HSE06 hybrid DFT gives the (010) surface of Cs2In2As2O (C2/m) (4.3 Å film) a surface energy per unit area of 0.37 J/m2. r2SCAN+rVV10 predicts that a (110)-oriented surface of rock-salt SnAs (Fm-3m) (4.0 Å slab) (remark: doubtful: it includes the strain energy of another functional's geometry) has a surface energy per unit area of 0.55 J/m2. MACE-MPA-0 (machine-learned potential) predicts that a (010)-oriented surface of Ba3Cu2O5 (Immm) (4.0 Å slab) has a surface energy per unit area of 0.56 J/m2. BEEF-vdW gives the (100) surface of TaV2Co5 (I4/mmm) (9.0 Å film) (remark: doubtful: it includes the strain energy of another functional's geometry) a surface energy per unit area of 2.94 J/m2.